Calculated properties

Bi₃Y₂LuO₉ (space group P31m); SCAN (remark: doubtful: it includes the strain energy of another functional's geometry); energy of mixing from BiYO3 and BiLuO3 in the P3m1 structure: 0.860 meV/atom